Calculated properties

Q: What does GGA-PBE give for Cl3 Cs2 I3 Zr1 [R3m] (remark: doubtful)?
A: The me* is 1.62 m_e.